Simulation summary

compound & symmetry & system & method & remark & result & experiment \\
\hline
Ba2ZrTaO6 & Fm-3m & - & rMS-RPBEl & - & D(E) averaged from about 0.2 eV below to about 0.2 eV above E$_F$ 0.201 states/eV per atom & - \\
Zn$_2$Cu & P4/nmm, #129 & in the Ag$_2$Cu lattice & OFR2 & - & D(E) averaged from about 0.2 eV below to about 0.2 eV above E$_F$ 0.305 states/eV per atom & - \\
Mg$_2$La$_2$Pd & I4/mmm, #139 & +3% (001) biaxial strain, out-of-plane dimension fixed & HSE06 & doubtful & D(E) averaged from about 0.2 eV below to about 0.2 eV above E$_F$ 0.641 states/eV per atom & - \\
CdZn$_4$O$_2$Te$_3$ & R3m, #160 & - & PBEsol & - & D(E) averaged from about 0.2 eV below to about 0.2 eV above E$_F$ 0.132 states/eV per atom & - \\
Pt$_2$Si & I4/mmm, #139 & under uniaxial strain of +2% in the [001] direction & rev-vdW-DF2 & - & D(E) averaged from about 0.2 eV below to about 0.2 eV above E$_F$ 0.251 states/eV per atom; mean Fermi velocity ⟨v$_F$⟩ 10.65 10⁵ m/s; strain energy per atom 3.287 meV/atom; stress along the uniaxial loading direction (positive for tension) 3.330 GPa & - \\
W3Ge & P4/mmm & on the lattice of V3Ge & optPBE-vdW & - & D(E) averaged from about 0.2 eV below to about 0.2 eV above E$_F$ 0.673 states/eV per atom; mean Fermi velocity ⟨v$_F$⟩ 5.309 10⁵ m/s & - \\
Ca$_2$PdNiZn & Imm2, #44 & - & HSE06 & - & D(E) averaged from about 0.2 eV below to about 0.2 eV above E$_F$ 0.342 states/eV per atom; Hill-averaged shear modulus G$_H$ 28.81 GPa; Young's modulus (Voigt–Reuss–Hill average) 74.56 GPa; Poisson's ratio (Hill) 0.294; longitudinal sound velocity v$_l$ (polycrystalline) 4.443 km s⁻¹; isotropic aggregate V$_S$ 2.399 km s⁻¹ & - \\
Pd & Fm-3m & +3.6% uniaxial strain along [110], other dimensions held & HSE06 & - & D(E) averaged from about 0.2 eV below to about 0.2 eV above E$_F$ 1.540 states/eV per atom; mean Fermi velocity ⟨v$_F$⟩ 3.681 10⁵ m/s & - \\
NbWSbP & Imm2, #44 & - & LDA (VWN) & - & D(E) averaged from about 0.2 eV below to about 0.2 eV above E$_F$ 0.445 states/eV per atom; mean Fermi velocity ⟨v$_F$⟩ 4.497 10⁵ m/s & - \\
InAgAs$_2$ & P2/m, #10 & - & LDA & - & D(E) averaged from about 0.2 eV below to about 0.2 eV above E$_F$ 0.410 states/eV per atom & - \\
RuCu$_4$Al$_3$ & P3m1, #156 & - & MS2 & - & D(E) averaged from about 0.2 eV below to about 0.2 eV above E$_F$ 0.450 states/eV per atom & - \\
TaMoVCrC$_2$ & P4mm, #99 & under uniaxial strain of -1% in the [110] direction & LDA+SOC & - & D(E) averaged from about 0.2 eV below to about 0.2 eV above E$_F$ 0.554 states/eV per atom & - \\
Ti$_2$Mo & P4/mmm, #123 & - & HSE06 & - & D(E) averaged from about 0.2 eV below to about 0.2 eV above E$_F$ 1.169 states/eV per atom & - \\
ZrRuIrSi2 & I-4m2 & - & HSE06 & - & D(E) averaged from about 0.2 eV below to about 0.2 eV above E$_F$ 0.326 states/eV per atom & - \\
ScCu$_2$ & P6/mmm, #191 & in the ScZn$_2$ lattice & r2SCAN & - & D(E) averaged from about 0.2 eV below to about 0.2 eV above E$_F$ 0.702 states/eV per atom; mean Fermi velocity ⟨v$_F$⟩ 4.685 10⁵ m/s; free-carrier plasma energy averaged over all directions 5.414 eV; intraband plasma energy for polarisation parallel to the basal plane 5.925 eV; free-carrier plasma energy in the c direction 4.212 eV; direction-averaged ρλ 9.716 10⁻¹⁶ Ω m² & - \\
RuSn2 & I4/mcm & +2% biaxial strain in the (110) plane, other dimensions held & optB88-vdW & - & D(E) averaged from about 0.2 eV below to about 0.2 eV above E$_F$ 0.755 states/eV per atom; strain energy per atom 11.81 meV/atom; ⟨σ$_∥$⟩ (tension positive) 4.231 GPa & - \\
Ti2VSi3 & Amm2 & - & LDA & - & D(E) averaged from about 0.2 eV below to about 0.2 eV above E$_F$ 0.659 states/eV per atom & - \\
MnCo$_2$Zn$_4$ & R$\bar{3}$m, #166 & - & GAM & - & D(E) averaged from about 0.2 eV below to about 0.2 eV above E$_F$ 0.799 states/eV per atom; near-E$_F$ spin polarization -53.56 %; largest atomic spin magnetic moment 3.599 μ_B & - \\
Ni$_3$Co & Pm$\bar{3}$m, #221 & in the Ni$_3$Sn lattice & PBEsol+SOC & - & D(E) averaged from about 0.2 eV below to about 0.2 eV above E$_F$ 1.910 states/eV per atom; largest atomic spin magnetic moment 1.875 μ_B; maximum on-site orbital magnetic moment (absolute value) 0.140 μ_B & unstrained Ni3Co (Fm-3m): ordered moment = 1.9 μB (for Co, neutron diffraction) \\
WMoIrPt & Pmmm, #47 & - & r2SCAN & - & D(E) averaged from about 0.2 eV below to about 0.2 eV above E$_F$ 0.546 states/eV per atom; mean Fermi velocity ⟨v$_F$⟩ 5.170 10⁵ m/s & - \\
TaNbFe & Imma, #74 & - & HSE06 & - & D(E) averaged from about 0.2 eV below to about 0.2 eV above E$_F$ 0.533 states/eV per atom & - \\
ZrRuNiSi$_2$ & I$\bar{4}$m2, #119 & - & r2SCAN-L & - & D(E) averaged from about 0.2 eV below to about 0.2 eV above E$_F$ 0.481 states/eV per atom & - \\
MgLu$_3$N & Pm$\bar{3}$m, #221 & - & TM & - & D(E) averaged from about 0.2 eV below to about 0.2 eV above E$_F$ 1.037 states/eV per atom & - \\
La$_2$InTe & Cmcm, #63 & - & LDA & - & D(E) averaged from about 0.2 eV below to about 0.2 eV above E$_F$ 0.803 states/eV per atom & - \\